Calculated properties

Formula  Space group  Functional  Result
TiMnRh2  P4/mmm  r2SCAN meta-GGA  ω_p 2.22 eV; v_F,rms 3.69 ×10⁵ m/s; product of resistivity and mean free path 41.3 ×10⁻¹⁶ Ω m²; ħω_p,min 1.87 eV; maximum Drude plasma frequency 2.38 eV; figure of merit ρλ along the optimal transport axis 33.3 ×10⁻¹⁶ Ω m²
Y2Co17H3  R-3m  r2SCAN meta-GGA  D_calc 8.11 g/cm^3
CuGa2Se4  I-42m  r2SCAN meta-GGA  bulk elastic modulus 44 GPa
KPuSe2  R-3m  r2SCAN+rVV10  hole effective mass m_h* in the (001) plane 0.36 m₀; hole effective mass along c 3.8 m₀